{"compound": "B2 ZrRu", "space_group": "Pm-3m", "system": "Pd substituting for Ru, 1 in 16", "method": "PBEsol", "a [Å]": 3.236, "mean distance between the dopant and its 8 nearest neighbours [Å]": 2.825, "change in cell volume per atom [%]": 0.411}
{"compound": "HfSi4Ti3", "space_group": "Pm", "system": "Ge substituting for Si (site 4 of 4), 12.5% Ge doping", "method": "PBE", "a [Å]": 5.102, "lattice constant b [Å]": 3.695, "cell length c [Å]": 6.674, "mean distance between the dopant and its 9 nearest neighbours [Å]": 2.656, "change in cell volume per atom [%]": 0.998}
{"compound": "In4Ga2P3Sb3", "space_group": "Cm", "method": "PBEsol", "a [Å]": 14.08, "lattice constant b [Å]": 4.280, "cell length c [Å]": 12.16, "theoretical density [g cm⁻³]": 5.280, "average nearest-neighbor distance ⟨d_NN⟩ [Å]": 2.531, "angle β between the conventional lattice vectors a and c [°]": 114.9}
{"compound": "Mn3Sn", "space_group": "P6_3/mmc", "system": "Ga substituting for Sn, substitution level 1/6", "method": "PBEsol", "a [Å]": 5.326, "cell length c [Å]": 4.229, "mean distance between the dopant and its 12 nearest neighbours [Å]": 2.626, "change in cell volume per atom [%]": -1.955}
{"compound": "Al2IrMg", "space_group": "Fm-3m", "method": "PBE", "a [Å]": 6.213}
{"compound": "ScMg2", "space_group": "I41/amd", "system": "In substituting for Mg (next to 7 Mg and 7 Sc), 6.25% In", "method": "PBE", "a [Å]": 4.822, "cell length c [Å]": 23.64, "mean distance between the dopant and its 14 nearest neighbours [Å]": 3.326, "change in cell volume per atom [%]": -0.407}
{"compound": "KLaO6Ti2", "space_group": "Cm", "system": "In substituting for Ti (site 2 of 2), substitution level 1/6", "method": "PBE", "a [Å]": 5.654, "lattice constant b [Å]": 5.650, "cell length c [Å]": 7.985, "mean distance between the dopant and its 6 nearest neighbours [Å]": 2.151, "change in cell volume per atom [%]": 3.736}
{"compound": "S3SeSnTi", "space_group": "P3m1", "method": "PBE+D3(BJ)", "a [Å]": 3.555, "cell length c [Å]": 11.54}
{"compound": "PbS (lead sulfide)", "space_group": "P6_3mc", "method": "rev-vdW-DF2", "a [Å]": 4.107, "cell length c [Å]": 7.455}
{"compound": "1T-titanium disulfide", "method": "r2SCAN+D3(BJ)", "a [Å]": 3.403, "cell length c [Å]": 5.685, "expt.": "a = 3.408, c = 5.7 Å (hexagonal)"}
{"compound": "B4C (boron carbide)", "space_group": "Cm", "method": "PBEsol", "a [Å]": 8.747, "lattice constant b [Å]": 5.583, "cell length c [Å]": 5.030, "theoretical density [g cm⁻³]": 2.556, "average nearest-neighbor distance ⟨d_NN⟩ [Å]": 1.609, "angle β between the conventional lattice vectors a and c [°]": 118.7, "expt.": "B4C (boron carbide type, R-3m): density = 2.52 g/cm³"}
{"compound": "MoS4Se4W3", "space_group": "Pmm2", "system": "Cl substituting for Se (site 1 of 2), substitution level 1/8", "method": "rev-vdW-DF2", "a [Å]": 3.216, "lattice constant b [Å]": 12.66, "cell length c [Å]": 5.570, "mean distance between the dopant and its 3 nearest neighbours [Å]": 2.485, "change in cell volume per atom [%]": -1.639}